When tetragonal ZrO₂ in P42/nmc with Al at 6.25% and Ge at 3.12% of the cation sites and O vacancies at 1.56% of the O sites for charge neutrality (stress-free, one quasi-random Zr29Al2GeO63 cell) is calculated with PBEsol (remark: the same calculation in r2SCAN+rVV10 missed its lab check; the tetragonal cell is distorted, and is tetragonal only on average), the ε_r^S (static, mean) is 40.1, the smallest principal value of ε_r^S (static) is 22.3, the intermediate principal static dielectric constant (strain-clamped) is 40.2 and the highest principal static relative permittivity at constant strain is 57.7. We ran RPBE-D3//r²SCAN+rVV10 on Hf(NEt2)4 adsorbed on Si(100)-(2×1), with one Cl on each dimer atom (coverage 0.42 per nm², intact) (remark: not checked against measurements; the gap nearly closes, so it's sensitive to the cell and method) and found that its energy of adsorption, negative when adsorption is favorable is -0.63 eV. We ran transition-state theory on optB88-vdW//r²SCAN+rVV10 on MoCl5 adsorbed on 4H-SiC(0001), with one OH on each top Si atom (0.98 nm² cell, gas at 10 Pa) (remark: not checked against measurements; on the hexagonally stacked one of this polytype's two terraces) and found that its log10 θ_eq of the intact molecule at 250 °C, neglecting reactions is -8.0. When a B interstitial defect (Bᵢ) in zinc oxide (in the lowest form on its migration path) is calculated with PBEsol (remark: not checked against measurements), the lowest diagonal component of the elastic dipole tensor in its principal axes, for charge state +3 and a Fermi level at the valence band edge (positive if it swells the crystal) is 24.8 eV, the intermediate principal component of the defect elastic dipole in charge state +3, Fermi energy at the valence-band maximum, positive for a defect that expands the host is 25.4 eV and the elastic dipole tensor, max. principal value (q = +3, E_F at VBM, > 0 for expansion) is 25.4 eV. We ran optB88-vdW//rev-vdW-DF2 on cyclo[C(CH₃)CH₂CH₂CH₂CHCH]* → cyclo[C(CH₃)CH₂CH₂CHCHCH]* + H* on Mo(110) (remark: the same calculation in rev-vdW-DF2 missed its lab check) and found that its reaction barrier measured from the adsorbed reactant is 0.30 eV. We ran RPBE on r²SCAN geometries on Ta migration by the vacancy mechanism in RuAl (space group Pm-3m) (on Al's site, paired with a vacancy of Al, rich limits set by the pure elements or spontaneous vacancies, ignoring other compounds) (remark: the same calculation in r2SCAN missed its lab check; the vacancy wasn't relaxed in its final electronic state; diffusion in real samples may be far faster) and found that its Ru-rich activation energy for diffusion via equilibrium vacancies is 6.07 eV and its Al-rich activation energy for diffusion via equilibrium vacancies is 7.34 eV. We ran scalar-relativistic r²SCAN on a pair of neutral Be and Ca atoms in vacuum (lowest electronic state found, positive if the Ca end is positive) and found that its dipole moment with the atoms 0.07 Å apart is 2.11 D, its dipole moment with the atoms 0.1 Å apart is 2.07 D, its dipole moment with the atoms 0.125 Å apart is 2.03 D, its dipole moment with the atoms 0.15 Å apart is 1.44 D, its dipole moment with the atoms 0.2 Å apart is 1.21 D and its dipole moment with the atoms 0.25 Å apart is 1.07 D. When the gas-phase dissociation Co(allyl)(CO) → Co(CO) + allyl is calculated with B2GP-PLYP-D3(BJ)//ωB97X-D3(BJ) (remark: not checked against measurements), the energy required to break the bond at T = 0 K is 2.92 eV. We ran r2SCAN on NbOI₂-structured monolayer NbOBr₂ (at -2% strain along the metal-oxygen chain axis with the other axis held, in a form with no polar shift, on the polar form's lattice) (remark: not checked against measurements; it has no polar well) and found that its energy relative to the polar phase is 0.01 meV per 8-atom cell. We ran LDA on monoclinic (P21/c) ZrO2 with Y on 3.12% of the cation sites, Ga on 3.12% of the cation sites and compensating vacancies on 1.56% of the O sites (stress-free, one quasi-random Zr30YGaO63 cell) (remark: not checked against measurements) and found that its average ion-clamped dielectric constant ε_∞ is 5.21. We ran r²SCAN+rVV10 on the reaction O-H* + Mo(cht)(CO)3 → O-Mo(CO)3(cht·H)* (Mo(cht)(CO)3 = tricarbonyl(cycloheptatriene)molybdenum) on OH-terminated amorphous SiO₂ (4.1 OH nm⁻²) (1.45 nm² cell) (remark: one patch of a glass that a learned potential made; the slab has a lower form) and found that its H-C distance of the bond formed in the reaction, in the product geometry is 1.09 Å and its Mo-O distance of the bond formed in the reaction, in the product geometry is 2.16 Å. When the reaction C6H6 → C6H5* + H* (by C-H scission, on the surface's metal atoms) on bare TiN(100) (1.16 nm² cell) is calculated with rev-vdW-DF2//r²SCAN+rVV10 (remark: not checked against measurements; its electronic state is in doubt), the reaction energy to the adsorbed products, relative to the separated reactants is 0.65 eV.